Computed values

formula, space group, method, magnetic moment [μB/atom]
ThRhC, P42/mmc, r2SCAN meta-GGA, 0.00
Mn2 O6 Te1, P312, r²SCAN+rVV10, 0.00
TiTaN3 (titanium tantalum nitride), Pnma, r2SCAN meta-GGA, 0.00
CaMg2Mn6P6, R-3, r²SCAN+rVV10, 0.00
As4 Br1 K1 O6, P6/mmm, r²SCAN+rVV10, 0.00
ScPdP (scandium palladium phosphide), F-43m, r²SCAN+rVV10, 0.00
LiMn2CuAs2 (lithium manganese copper arsenide), P4_222, r2SCAN meta-GGA, 0.00
NiAc2O4 (nickel actinium oxide), I4/mmm, r²SCAN+U, 0.00
Br6 Ge1 Rb2, P-3m1, r²SCAN+rVV10, 0.00
RbFe2Se3 (rubidium iron selenide), Cmcm, r²SCAN+rVV10, 0.00
NiMnO2, Fd-3m, r2SCAN meta-GGA, 0.00
TlOs2VO8 (thallium osmium vanadium oxide), C2, r2SCAN meta-GGA, 0.00
Cs2HgFe(CN)6, Fm-3m, r²SCAN+rVV10, 0.00
O6 Si2 Ti1, I-42d, r2SCAN meta-GGA, 0.00
YbNi2H7 (ytterbium nickel hydride), P6/mmm, r2SCAN meta-GGA, 0.00
K2PtSe2 (potassium platinum selenide), Immm, HSE06 hybrid DFT, 0.00
Li2Ca3V2F12 (lithium calcium vanadium fluoride), C2/m, r²SCAN+U, 0.00
BaMnRuP2, Cmme, r2SCAN meta-GGA, 0.00
CoTcCl6 (cobalt technetium chloride), P2/m, r²SCAN+U+rVV10, 0.00
Ag2HgCl6 (silver mercury chloride), I4_1/amd, r²SCAN+rVV10, 0.00
Na4WO5 (sodium tungsten oxide), P4/n, DFT (PBE), 0.00
NaLuO2 (sodium lutetium oxide), I4_1/amd, r2SCAN meta-GGA, 0.00
Ca2Ir6B (calcium iridium boride), Fm-3m, DFT (PBE), 0.00
Ra2YPaO6 (radium yttrium protactinium oxide), C2/m, r2SCAN meta-GGA, 0.00